Simulation summary

| crystal | space group | system | method | non-dissociative CO2 adsorption energy with the RPBE functional [eV] |
|---|---|---|---|---|
| ZrZn2In | P4/mmm | (111) face | RPBE | -0.34 |
| TaAs | I4_1md | (103) face | RPBE | -0.14 |
| Sr3Si2As4 | C2/c | (001) face | RPBE | -0.31 |
| Zr5TcZn4 | P4/mmm | (001) face | RPBE | -2.80 |
| HfCuGe2 | P4/nmm | (112) face | RPBE | -0.22 |
| MgSc6S8 | Fm-3m | (100) face | RPBE | -0.58 |
| TiZnAl2 | P4/mmm | (111) face | RPBE | -0.36 |
| Ca2CdAs2 | Cm | (010) face | RPBE | -1.91 |
| FeCo6In3 | P21/m | (100) surface | RPBE | -0.56 |
| SmZn2Al2 | I4/mmm | (112) face | RPBE | -0.16 |
| Zr2ZnAl3 | R-3m | (10-11) surface | RPBE | -1.71 |
| Ti4MoCo | Cmmm | (010) face | RPBE | -3.05 |
| CrNb4S8 | P63/mmc | (0001) surface | RPBE | -0.29 |
| SrPtGe3 | I4mm | (100) surface | RPBE | -0.66 |
| BaCu9Sn4 | I4/mcm | (001) surface | RPBE | -0.14 |